First-principles data

free-standing ZrO2 slab (parent phase: polar orthorhombic Pca21, orientation: (111), cation layers: 6), polar axis c, with 1 × (OH⁻ added on the positive face and H⁺ added on the negative face), doped with 1 Si for Zr per 46 Å² cell, dopants in the outermost cation layer at the polarization's negative face / r2SCAN+rVV10 (remark: not checked against measurements; includes a lasting rearrangement of the host) / average effective coordination number of Si: 4.0 / ⟨d_bond⟩ of Si: 1.641 Å / average net Bader charge per Si atom: 3.20 e / mean per-bond change in bond vector at large distances from the dopants: 0.01 Å